According to transition-state theory on optB88-vdW//r²SCAN+rVV10, bis(ethylbenzene)molybdenum adsorbed on chlorine-functionalized SiO2(101) in the α-cristobalite phase with 4.9 Cl per nm² (simulation cell cross-section 1.63 nm²) (remark: not checked against measurements) has an Arrhenius E_des for intact molecular desorption at 250 °C of 0.77 eV, a log10 of the molecular desorption rate constant in s⁻¹ at 150 °C of 8.8, a log10 of the molecular desorption rate constant in s⁻¹ at 250 °C of 10.6, a log10 of the molecular desorption rate constant in s⁻¹ at 350 °C of 11.8 and a log10 of the molecular desorption rate constant in s⁻¹ at 450 °C of 12.6.

At the r²SCAN+rVV10 level, an inhibitor layer of butanethiol (bound by BuSH + OH* → C4H9S* + H2O) on surface-hydroxylated (-111)-oriented monoclinic HfO2 carrying 2.3 terminally bound and 2.3 bridged OH per nm² (supercell area 1.31 nm², surface density 0.8 molecules per nm²) shows a top of the occupied states of the slab on the absolute (vacuum) energy scale of -5.99 eV and a slab CBM position on the absolute (vacuum) energy scale of -1.96 eV.

According to transition-state theory on optB88-vdW//r²SCAN+rVV10, the reaction HfCl4 → HfCl3* + Cl* at a full inhibitor layer of CF3C2H4SH (bound by CF3C2H4SH → C3H4SF3* + ½ H2; 5.7 per nm²) on Ru(0001) (clean surface) (1.57 nm² supercell, gas pressure 10 Pa) (remark: not checked against measurements; an inhibitor lifts off the surface, over an unknown barrier; from a constrained structure, not a true saddle; includes a rearrangement of the surface; the final products' energy is unknown; the inhibitors move aside, over an unknown barrier; the top may be a constrained point on the way into the layer; with estimated vibrations) has a log10 of the site-normalized net reaction rate in s⁻¹ at 150 °C, with competing channels neglected of -34.3, a log10 of the site-normalized net reaction rate in s⁻¹ at 250 °C, with competing channels neglected of -27.8 and a log10 of the site-normalized net reaction rate in s⁻¹ at 350 °C, with competing channels neglected of -23.4.

According to transition-state theory on optB88-vdW//r²SCAN+rVV10, the reaction Ru(acac)2(CO)2 → Ru(acac)2(CO)* + CO (Ru(acac)2(CO)2 = bis(acetylacetonato)dicarbonylruthenium) on TiN(111) covered by a complete O layer continuing the N sublattice, with H on one third of the O atoms (1.62 nm² supercell, gas pressure 10 Pa) (remark: r2SCAN+rVV10 missed its lab check on sticking probabilities; the saddle may be that of another motion; with estimated vibrations) has a log10 of the site-normalized net reaction rate in s⁻¹ at 150 °C, with competing channels neglected of -14.6, a log10 of the site-normalized net reaction rate in s⁻¹ at 250 °C, with competing channels neglected of -13.1, a log10 of the site-normalized net reaction rate in s⁻¹ at 350 °C, with competing channels neglected of -12.0 and a log10 of the site-normalized net reaction rate in s⁻¹ at 450 °C, with competing channels neglected of -11.2.

According to transition-state theory on optB88-vdW//r²SCAN+rVV10, the reaction [C4H9S]* + MoO2Cl2 → Cl* + [C4H9S]MoO2Cl at a full inhibitor layer of butanethiol (bound by BuSH → C4H9S* + ½ H2; 5.6 per nm²) on bare Cu(110) (1.08 nm² cell, gas at 10 Pa) (remark: not checked against measurements; a lower path may exist; from a constrained structure, not a true saddle; the top may be a constrained point on the way into the layer; with estimated vibrations) has a log10 of the site-normalized net reaction rate in s⁻¹ at 250 °C, with competing channels neglected of -22.1, a log10 of the site-normalized net reaction rate in s⁻¹ at 400 °C, with competing channels neglected of -17.1 and a log10 of the site-normalized net reaction rate in s⁻¹ at 550 °C, with competing channels neglected of -13.9.

According to transition-state theory on rev-vdW-DF2//r²SCAN+rVV10, Mo(C6H6)2 adsorbed on a full inhibitor layer of butanethiol (bound by BuSH → C4H9S* + ½ H2; 6.1 per nm²) on W(110) (clean surface) (simulation cell cross-section 1.48 nm²) (remark: not checked against measurements; a structure isn't fully relaxed; with estimated vibrations) has an Arrhenius E_des for intact molecular desorption at 250 °C of 0.39 eV, a log10 of the molecular desorption rate constant in s⁻¹ at 150 °C of 11.8 and a log10 of the molecular desorption rate constant in s⁻¹ at 250 °C of 12.7.